{"formula": "Cu2IrBr6", "sg": "R-3, No. 148", "xc": "rVV10", "energy of formation [eV/atom]": -0.54}
{"formula": "ZnTaNbN4", "sg": "Imma", "xc": "LDA", "energy of formation [eV/atom]": -1.33}